{"compound": "a free-standing (001) film of 2 cation layers cut from polar orthorhombic (Pca21) Hf0.5Zr0.5O2", "system": "polar axis c, Hf and Zr in alternate planes, with 2 H2O taken up on each face per 26 Å² cell", "method": "r²SCAN+rVV10", "remark": "not checked against measurements; it may have no barrier to the lower form; only metastable", "effective CN in cation plane 1, counted from the surface toward which the polarization points": 6.6, "effective CN in cation plane 2, counted from the surface toward which the polarization points": 7.5}
{"compound": "m-ZrO2 (111) slab in vacuum (P21/c, 5 cation layers)", "system": "4 H2O(ads) per side per cell, cell area 49 Å²", "method": "r²SCAN+rVV10", "remark": "not checked against measurements", "effective CN in cation plane 1, numbered from the surface inward and averaged over both faces": 6.7, "effective CN in cation plane 2, numbered from the surface inward and averaged over both faces": 6.7, "effective CN in cation plane 3, numbered from the surface inward and averaged over both faces": 6.7}
{"compound": "unsupported (101) nanosheet comprising 8 cationic layers of t-HfO2 (P42/nmc)", "system": "indices in the a, b, c = 3.6, 3.6, 5.2 Å setting, adsorbate-free", "method": "r²SCAN+rVV10", "remark": "not checked against measurements", "effective CN in cation plane 1, numbered from the surface inward and averaged over both faces": 6.2, "effective CN in cation plane 2, numbered from the surface inward and averaged over both faces": 7.0, "effective CN in cation plane 3, numbered from the surface inward and averaged over both faces": 6.9, "effective CN in cation plane 4, numbered from the surface inward and averaged over both faces": 6.8}